| Crystal | Space group | Case | Functional | Remark | Result |
|---|---|---|---|---|---|
| oxygen vacancy (V_O) in the vicinity of the SiO2/Si(110) interface | - | 0.7 Å into the amorphous SiO2 from interface 1, total charge 0, reaction: Si-Si + H2 → Si-H + H-Si | DFT (r2SCAN) | one path at one site in one model; may include a change elsewhere in the stack; not checked against measurements | relative energy of the initial state (zero: separated neutral site and H2 gas molecule) 0.29 eV; apparent reaction barrier measured from the isolated neutral site and gaseous H2 1.81 eV; energy of the reaction-path end point relative to the neutral site and H2 at infinite separation -0.55 eV |
| cubic ordered In0.25Al0.75P | P-43m | Er-on-In substitution, an ordered alloy | hybrid DFT (HSE06) | - | only thermodynamically stable charge state 0.00 e |
| 2×1-reconstructed Si0.5Ge0.5(100) surface, one Cl per dimer atom | - | etch step (*Ge)2(*GeCl)SiCl + Cl(g) → (*Ge)2SiCl2 + *GeCl• (Cl• breaking the Si-Ge dimer bond, from the Si side), 1.22 nm² cell, Si site starting with one 2.04 Å bond to Cl and 2.38, 2.39 and 2.46 Å bonds to Ge | HSE06-D3(BJ)//r2SCAN+rVV10 with a ωB97M-V cluster correction | r2SCAN+rVV10 missed its lab check on barriers; its electronic state is in doubt; one random arrangement of the alloy; semilocal DFT tends to lower or remove radicals' barriers; without the halogen atom's spin-orbit coupling | transition-state energy relative to the separated reactants -1.30 eV |
| reaction MoOCl4* + H* → MoOCl3* + HCl* on Mo/Si-terminated tetragonal MoSi2(110) | - | - | r2SCAN+rVV10//rev-vdW-DF2 | this method puts whole depositions too far uphill | Δ_rE for separately adsorbed species 0.38 eV |
| reaction Hf(MeCp)2(NH3)* → Hf(MeCp)(NH3)* + (MeCp)* on Hf/N-terminated HfN(100) | - | - | r2SCAN+rVV10//rev-vdW-DF2 | this method puts whole depositions too far uphill | Δ_rE for separately adsorbed species -0.53 eV |
| the aqueous cleavage of the Zr-N bond of Zr(OH)3-NHZr(OH)3 (a cluster model of the oxidised surface of a nitride of Zr) by HF with H3O⁺ | - | 3 further explicit waters, etchant at 1 mol/L, its parts already together, a path on which the metal first binds the new group | PBE0-D3(BJ)/SMD//B3LYP-D4 | this method missed its lab check; the change with temperature is unreliable; the metal has fewer neighbors than in many solids, so may react far more easily than its film; the metal may hold too few waters; ωB97M-V's barriers on metals are below measured ones; forms with a further bridge, which can be much lower, were left out | log10 of the Eyring rate constant per bond (s⁻¹) at 80 °C and 1 M preassociated etchant 4.1 |
| reaction Ge(GeH3)(SiH3)2-H + F⁻ (Ge-H cleavage, aqueous, SiGe cluster model) | - | reactants plus 3 explicit H2O, etchant conc. 1 M, direct non-adduct route | LC-ωPBE-D3(BJ)/SMD//B3LYP-D4 | this method missed its lab check | G(reactant complex) − G(separated reactants) at 25 °C 35.3 kJ/mol; Gibbs energy of activation Δ‡G from separated reactants (germanium–fluorine bond formation, germanium–hydrogen bond cleavage and hydrogen transfer, T = 25 °C) 189.3 kJ/mol; Gibbs free energy change from the separated reactants to the product complex at 25 °C 63.6 kJ/mol |
| amorphous ternary oxide containing indium and zinc in a mole ratio of 2 to 1 | - | In atom (bonded to 6 O; 3.80 Å from the defect) (the higher in coupling of 2 such) at an O vacancy holding one H (charge +1; as H on metal; the missing O was bonded to 3 In; nearest metals In at 2.0 Å, In at 2.3 Å, In at 3.4 Å, In at 3.6 Å and In at 3.8 Å) | LAK on r2SCAN geometries | such values missed their lab check, which had only other elements; a learned potential made the glass | nuclear quadrupole interaction constant C_Q(¹¹⁵In) -116 MHz |
| alpha-quartz silica | - | Al atom occupying a Si lattice site next to interstitial Na (Al_Si–Na_i), charge +1, spin 1/2, about C1 symmetry, nucleus: O with 1 Si at 1.61 Å and 1 Al at 1.72 Å, 2.52 Å from the atom with the most spin | r2SCAN on HSE06 geometries | HSE06, which gave the structure, may spread the hole too far | quadrupolar coupling constant χ of oxygen-17 4.65 MHz; spin-up minus spin-down electron count in the atom's Voronoi cell 0.265 electrons |
| amorphous oxide with a metal composition of In:Ga:Zn = 5:1:6 | - | In atom (with a share of the trapped electrons; neighbours O at 2.14, 2.20, 2.24 and 2.36 Å; H at 2.03 Å; nearest metal In at 2.89 Å; 1.85 Å from the defect) at an O vacancy with one H 2.6 Å away (charge -1; as H on metal; the missing O was bonded to 2 In and 2 Zn; the metals nearest to the vacant site are In at 1.6 Å, In at 1.9 Å, Zn at 2.6 Å, Zn at 2.7 Å and Zn at 2.9 Å) | LAK on r2SCAN geometries | such values missed their lab check, which had only other elements; a learned potential made the glass; it may ionize in a larger cell; metals trap two of the electrons, and in HSE06 such forms are almost never as stable as charge +1 | nuclear quadrupole interaction constant C_Q(¹¹⁵In) 168 MHz; η (EFG) 0.84 |
| bare β-Mo2N(001) | - | ordered monolayer of the thiol C12H26S (R-SH → RS* + ½ H2, R = dodecyl), 3.69 molecules per nm², 2 per cell | optB88-vdW on rev-vdW-DF2 geometries | this kind of calculation missed its lab check; r2SCAN+rVV10's magnetism here may be an artefact; such changes were mostly too negative; noisy by about 0.05 eV | change in work function after coating (Δφ) -0.85 eV |
| cubic scandium oxide | - | F atom occupying an O lattice site next to a N atom occupying an O lattice site (FO–NO), energetically preferred configuration in each charge state | DD-r2SCAN | the supercell may bias an open shell's anisotropy; not checked against measurements | lowest principal value of the force dipole tensor at defect charge q = +1, Fermi level at the top of the valence band (positive when it dilates the crystal) 2.8 eV; intermediate principal component of the defect elastic dipole in charge state +1, Fermi energy at the valence-band maximum, positive for a defect that expands the host 3.8 eV; maximum principal elastic dipole, charge +1, E_F − E_VBM = 0 (positive for expansion) 6.1 eV |